## amorphous Ga-Zn oxide (Ga:Zn = 5:1), Ga atom (neighbours O at 1.85, 1.88 and 1.93 Å; H at 1.64 Å; nearest metal Ga at 3.06 Å; 1.64 Å from the defect) at an O vacancy holding one H (charge +1; as H on metal; the missing O was bonded to 2 Ga and 1 Zn; nearest metals Ga at 1.9 Å, Ga at 2.0 Å, Ga at 3.2 Å, Ga at 3.3 Å and Zn at 3.5 Å)
DFT (r2SCAN) results
remark: not checked against measurements; a learned potential made the glass; without the cell's charged background, about 0.2 eV higher per unit of positive charge; with the core hole its sign may differ
initial-state chemical shift of the Ga 1s binding energy from its mean in the defect-free film: 0.28 eV
defect-induced initial-state shift in the Ga 1s binding energy of the same atom: 0.31 eV

## (20-23)/(20-23) symmetric tilt interface with common [1-210] axis between two grains of hcp Zr
DFT-PBEsol results
remark: the same calculation in r2SCAN missed its lab check; may depend on the cell's size
EGB: 0.504 J m⁻²

## Ga2O3 (C2/m, monoclinic), β-gallia-type structure, axes b < c < a, β = 104°, in hydrostatic tension
DFT (r2SCAN) results
frequency of the softest non-translational phonon mode in a small supercell under 3% mean linear strain (negative values denote imaginary modes): 3.16 THz

## ligand-exchange equilibrium [Zr(OH)4(H2O)2] + C6H8O7 ⇌ [Zr(C6H5O7)(OH)(H2O)4] + H2O in water, ligand, in any protonation state: citrate
ωB97M-V/SMD//B3LYP-D4 with 12 explicit outer waters results
remark: not checked against measurements, and ωB97M-V/SMD's mean absolute error on binding constants is 1.8 log units
common logarithm of the reaction equilibrium constant at 25 °C: 12.6
standard Gibbs energy of reaction (ΔrG°) at 25 °C: -72.0 kJ mol⁻¹

## an O vacancy with added 2 H near the interface of amorphous Al2O3 on amorphous SiO2, 1.2 Å into the amorphous Al2O3 from interface 1
TASK results
remark: one site in one model; the passivant doesn't stay bonded at the defect; includes a wider rearrangement of the stack; an unsure charge correction; the same calculation in HSE06 missed its lab check
(+4/+2) charge transition level above the VBM of amorphous Al2O3: 2.14 eV

## the gas-phase reaction Si(NHtBu)(NMe2)3 → Si(NH2)(NMe2)3 + Me2C=CH2
CCSD(T)//PBE0-D3(BJ) results
remark: not checked against measurements
enthalpy of activation at 298 K (one step): 295.2 kJ mol⁻¹

## β-Si3N4 (0001) with surface densities of 6.0 nm⁻² for NH2 and 6.0 nm⁻² for NH, F atom (in F5Mo; bonded to Mo; 2.1 Å above the adsorbate-free surface's top heavy atom; one of 4 alike) of reacted MoF6 (split into F5H2MoN (with NH2 from the slab, with no bond to the surface) and F (on Si)), adsorption density 0.67 nm⁻²
r²SCAN on r²SCAN+rVV10 geometries results
remark: other products may be lower
atoms-in-molecules (AIM) charge on F in the ground state: -0.60 e
difference between the highest and lowest initial-state F 1s shifts of like atoms: 0.38 eV

## molecular O2 interstitial defect in amorphous InZnO (In/Zn = 1/1), vs. gas-phase O2, Fermi level set to the CB edge, site by a void, relaxed structure for q = 0: triplet O2, zero metal coordination on each O
HSE06 (relaxed in HSE06) results
remark: a learned potential made the glass; not checked against measurements, and a related check on crystals missed; without dispersion; one site in one model
E_f (q = 0): 0.97 eV
E_f (q = -1): 1.00 eV
E_f (q = -2): 0.76 eV

## surface reaction CH2_ads → CH_ads + H_ads on single-crystal Ru(0001)
rev-vdW-DF2 results
TS C···H distance (bond cleavage): 1.50 Å
abs(ν_imag) at the TS, rigid slab: 726 cm^-1
net QTAIM charge on the adsorbate in the transition state: -0.48 e
zero-point energy correction to the forward activation energy: -0.07 eV

## amorphous mixed oxide of indium, gallium and zinc in the atomic proportions 1:1:4, Zn atom (bonded to 4 O; 2.40 Å from the defect) at an O vacancy (charge +2; the missing O was bonded to 1 In and 3 Zn; nearest metals Zn at 2.4 Å, Zn at 2.4 Å, Zn at 2.4 Å, In at 2.6 Å and Zn at 3.1 Å)
DFT (r2SCAN) results
remark: not checked against measurements; a learned potential made the glass; includes a lasting rearrangement of the glass; without the cell's charged background, about 0.2 eV higher per unit of positive charge; with the core hole its sign may differ
initial-state chemical shift of the Zn 1s binding energy from its mean in the defect-free film: 0.50 eV
defect-induced initial-state shift in the Zn 1s binding energy of the same atom: 0.47 eV

## bilayer of a-Al2O3 on top of a-InGaZn4O7, O vacancy with added 2 H (charge +2; 1.2 Å into the amorphous Al2O3 from the interface; nearest its centre are H at 1.5 Å, Al at 1.9 Å and O at 2.0 Å) in a stack
PBEsol on HSE06 geometries results
remark: atoms' shifts narrowly missed their lab check; one small model of the interface; includes a wider rearrangement of the stack
defect-induced initial-state Al 2p CLS of a single atom at 1.9 Å from the centre of the defect: 0.83 eV
initial-state O 1s core-level shift (CLS) in binding energy due to the defect for a single atom at 2.0 Å from its centre (lower in value of 2 inequivalent sites there): 0.28 eV
defect-induced initial-state O 1s binding-energy shift for one atom 2.0 Å from the defect center (higher-valued of 2 site types at that distance): 1.67 eV
defect-induced initial-state Al 2p CLS of a single atom at 2.0 Å from the centre of the defect: 0.24 eV
initial-state O 1s core-level shift (CLS) in binding energy due to the defect for a single atom at 2.1 Å from its centre (lower in value of 2 inequivalent sites there): 0.96 eV
defect-induced initial-state O 1s binding-energy shift for one atom 2.1 Å from the defect center (higher-valued of 2 site types at that distance): 1.40 eV

## surface reaction Al(CH3CH(CH2)CH3)2(ads) + TiCl4(ads) → Al(CH3CH(CH2)CH3)2Cl(ads) + TiCl3(ads) on Al-terminated Al3Ti(110)
rev-vdW-DF2 results
remark: this method puts whole depositions too far uphill
reaction energy at infinite separation of the adsorbed species: 0.31 eV

## H-adsorbed Ni(100) (θ = 4.2 H/nm², initially adsorbate-free surface), 0.96 nm^2 surface supercell
r²SCAN+rVV10 results
remark: a rebuilt layer, which a real surface needn't reach
avg. Bader partial charge, added H on 3 Ni: -0.30 e
d(H-Ni), mean for added H bonded to 3 Ni: 1.706 Å

## an isolated pair of neutral Cr and Kr atoms, lowest electronic state found, spin-unrestricted
scalar-relativistic r²SCAN results
⟨S**2⟩ at r = 2 Å: 12
⟨S**2⟩ at r = 2.2 Å: 12
⟨S**2⟩ at r = 2.4 Å: 12
⟨S**2⟩ at r = 2.6 Å: 12
⟨S**2⟩ at r = 2.8 Å: 12
⟨S**2⟩ at r = 3 Å: 12

## SiMe2Cl2 adsorbed on amorphous Al2O3 with 7.2 OH per nm², molecular adsorbate, areal density 0.90 nm⁻²
r²SCAN+rVV10 results
remark: one small patch, and a learned potential made the glass; the surface is metastable, as it has a lower form; at best metastable, as a reacted form is lower in r2SCAN+rVV10
surface deformation energy: 0.07 eV
distortion energy of the adsorbate, E_dist,ads: 0.02 eV
ΔE_int of the deformed adsorbate and slab: -0.79 eV
E_ads,nl (nonlocal dispersion part of the adsorption energy): -0.39 eV

## InAs (F-43m), Al on In's site at the intrinsic stacking fault on (111), charge 0, relative to its site in the bulk
HSE06 on r²SCAN geometries (VASP) results
remark: not checked against measurements
E_site at d = 0.4 Å from the fault center (cation-face side, hexagonal layer): 0.008 eV
segregation energy E_seg (negative if favourable) in locally hexagonal stacking, 3.1 Å from the fault centre on the anion-face side: 0.011 eV
site energy ΔE in a cubic stacking environment, 4.0 Å from the centre of the planar defect towards the cation-terminated face: -0.005 eV

## the reaction Mo(CO)6* → Mo(CO)5* + CO* on Mo(110) precovered with 4.6 O per nm², 1.75 nm² cell
r²SCAN+rVV10//rev-vdW-DF2 results
remark: the same calculation in rev-vdW-DF2 missed its lab check on clean surfaces' barriers
forward barrier Ea,fwd, referenced to the adsorbed reactant: 0.25 eV
apparent activation barrier, referenced to the gas-phase reactant: -4.50 eV
ΔEa,app (covered − clean), with gas-phase reference states: 0.65 eV

## amorphous mixed oxide of indium, gallium and zinc in the atomic proportions 2:2:1, Zn atom (bonded to 5 O; to 6 O without the defect; 3.96 Å from the defect) at interstitial H (charge +1; as a hydroxyl; nearest metals In at 2.4 Å, In at 2.6 Å, Ga at 2.7 Å, In at 3.1 Å and In at 3.3 Å)
HSE06 on r²SCAN geometries results
remark: such values missed their lab check; a learned potential made the glass; includes a lasting rearrangement of the glass; the sign means little, as η is near 1
⁶⁷Zn NMR quadrupolar coupling parameter C_Q: 19.3 MHz

## C (Fd-3m), Cl on C's site, charge +1, no free-carrier scattering
r²SCAN + T-matrix and Boltzmann transport results
remark: this method missed its lab check on dopants that give free carriers; rough, as it's largely extrapolated to long waves
kL (300 K, defect conc. 1e21 cm⁻³): 156 W m-1 K-1

## surface reaction C2H5_ads → C2H4_ads + H_ads on single-crystal Rh(211)
r²SCAN+rVV10//rev-vdW-DF2 results
remark: the same calculation in rev-vdW-DF2 missed its lab check; the slab's lower magnetic state isn't used
forward barrier Ea,fwd, referenced to the adsorbed reactant: 0.13 eV

## star-C4 adsorbed on Si-terminated C54-TiSi2(111), star-C4: three bare carbon atoms around a fourth
RPBE//rev-vdW-DF2 results
remark: the same calculation in rev-vdW-DF2 missed its lab check
energy of formation from CH4(g) and H2(g): 8.01 eV

## InGaZnO4 (P2/m, monoclinic), Zn-site Li, no cation disorder, lowest-energy defect geometry at each charge
DD-r²SCAN results
remark: the supercell may bias an open shell's anisotropy; not checked against measurements
algebraically smallest eigenvalue of Pij, the elastic dipole tensor, in the +1 charge state with EF at the valence-band edge (positive if the crystal expands): 0.0 eV
second-largest principal value of the elastic dipole tensor Pij at q = +1 with the Fermi level at the valence band edge (positive sign for expansion): 2.1 eV
largest principal value of the elastic dipole tensor in charge state +1 with the Fermi level at the VBM (positive for lattice expansion): 6.0 eV

## gas-phase reaction WF6 + NH3 → WF5(NH2) + HF
r²SCAN-D4//PBE0-D3(BJ) results
remark: not checked against measurements
heat of reaction at 298 K (ΔH, negative if exothermic): 52.4 kJ mol⁻¹

## surface reaction CH2CHCH2* → CH2CHCH* + H* on the Si-terminated IrSi(011) surface (axes b < a < c)
optB88-vdW//rev-vdW-DF2 results
remark: the same calculation in rev-vdW-DF2 missed its lab check
forward barrier Ea,fwd, referenced to the adsorbed reactant: 1.19 eV

## the reaction SiH2Cl2* → SiH2Cl* + Cl* on Co(0001)
optB88-vdW//rev-vdW-DF2 results
remark: the same calculation in rev-vdW-DF2 missed its lab check; it probably has a faster way to split; only an estimate, as no saddle converged; a reactant or product has no intact minimum
apparent activation barrier, referenced to the gas-phase reactant: -0.37 eV

## single gas-phase pair of neutral Nb and Hf atoms, pair energy minus the sum of the isolated-atom energies, lowest state found
scalar-relativistic r²SCAN results
remark: not checked against measurements; lacks spin-orbit coupling, which matters here
interaction energy ΔE_int at 1.8 Å: 0.169 eV
interaction energy ΔE_int at 2 Å: -2.322 eV
interaction energy ΔE_int at 2.2 Å: -2.871 eV

## an O vacancy with added 2 Cl near the interface of amorphous SiO2 on amorphous InGaZnO4, 0.8 Å into the amorphous InGaZnO4 from interface 1
DFT (r2SCAN) results
remark: one site in one model; includes a wider rearrangement of the stack; not checked against measurements
passivation energy gain relative to 2 free Cl atoms (positive = bound), for charge 0 both with and without the added atoms: 6.27 eV

## dissociation of Mo(NH)F6* into MoF6* and NH* on Mo/N-terminated β-Mo2N(001)
harmonic transition-state theory on RPBE//rev-vdW-DF2 results
200 °C forward rate constant, log10(k/s⁻¹): 1.6
300 °C forward rate constant, log10(k/s⁻¹): 3.4
400 °C forward rate constant, log10(k/s⁻¹): 4.6
300 °C reverse rate constant per site at unit coverages, log10(k/s⁻¹): -4.5

## an extra Cu atom in amorphous SiO2, charge 0, mean over cells' lowest sites
DFT (r2SCAN) results
remark: this method missed its lab check; a learned potential made the glass
minimum interatomic distance to Cu: 1.92 Å

## single gas-phase pair of neutral Kr and Sb atoms, head-on approach along the lowest potential curve found, at the stated c.m. energy
scalar-relativistic CCSD(T) results
remark: not checked against measurements
closest-approach distance at 1 eV: 2.799 Å
closest-approach distance at 3 eV: 2.304 Å
closest-approach distance at 10 eV: 1.872 Å
closest-approach distance at 30 eV: 1.552 Å
closest-approach distance at 100 eV: 1.215 Å
closest-approach distance at 300 eV: 0.937 Å

## indium interstitial in amorphous SiBCN with 8% hydrogen, in the +3 charge state, mean over the most stable site of each cell
DFT (r2SCAN) results
remark: this method missed its lab check; the glass is a bond-switching model; the guest binds to a flaw of the glass in some cells
minimum interatomic distance to In: 2.40 Å

## gas-phase reaction AlH2(NEt2) → AlH2(NHEt) + C2H4
transition-state theory on ωB97M-V//PBE0-D3(BJ) results
remark: not checked against measurements
base-10 logarithm of the high-pressure limiting rate constant (in s⁻¹) at 200 °C: -20.9
base-10 logarithm of the high-pressure limiting rate constant (in s⁻¹) at 300 °C: -14.8
base-10 logarithm of the high-pressure limiting rate constant (in s⁻¹) at 400 °C: -10.5